Computed values

formula  symmetry  case  theory  enthalpy relative to the Fd3̄m phase [meV/atom]
rutile titanium dioxide  P4₂/mnm, No. 136  P = 4.5 GPa  GFN1-xTB (tight binding)  -451.1
silica  I4₁/amd, No. 141  P = 1.5 GPa  PET-MAD-S 1.6 (machine-learned potential)  112.8